compound & space group & method & result & experiment \\
\hline
Mn-Ir-Al compound Mn$_2$Ir$_2$Al & P4/mmm & r²SCAN & density 12.41 g/cm³; energy above competing phases 63 meV/atom; cohesive energy 5.46 eV/atom; states at Fermi level 0.39 per eV per atom & - \\
Cs$_2$AgCl$_3$ (cesium silver chloride) & P6$_3$/mmc & r2SCAN+rVV10 & density 3.68 g/cm³; energy above competing phases 110 meV/atom; cohesive energy 3.13 eV/atom & - \\
delta-molybdenum mononitride & P6$_3$mc & r²SCAN & density 9.09 g/cm³; cohesive energy 5.72 eV/atom; states at Fermi level 0.338 per eV per atom & MoN (hexagonal): density 9.18 g/cm³ (theoretical (full) density) \\
CsLiIn$_2$Br$_6$ (cesium lithium indium bromide) & F$\bar{4}$3m & r²SCAN & density 4.46 g/cm³; energy above competing phases 44 meV/atom; cohesive energy 2.82 eV/atom & - \\